Simulation summary

F-terminated amorphous SiO$_2$ (4.1 F nm⁻²), aniline adsorbed, 1.45 nm² cell by transition-state theory on HSE06-D3(BJ)//r2SCAN+rVV10 (remark: not checked against measurements; one patch of a glass that a learned potential made; the slab has a lower form) -> molecular desorption activation energy from the local Arrhenius slope at 250 °C 0.67 eV, log10 of the molecular desorption rate constant in s⁻¹ at 150 °C 9.0, log10 of the molecular desorption rate constant in s⁻¹ at 250 °C 10.5, log10 of the molecular desorption rate constant in s⁻¹ at 350 °C 11.5, log10 of the molecular desorption rate constant in s⁻¹ at 450 °C 12.3